First-principles data

Q: What does DFT (PBEsol) give for BrKLaN (No. 160) (-0.8% equibiaxial strain in (11-20))?
A: The lowest optical phonon at the zone centre (negative if imaginary) is 72.55 cm⁻¹, the mean electronic relative permittivity is 4.938 and the long-wavelength refractive index (mean over directions) is 2.222.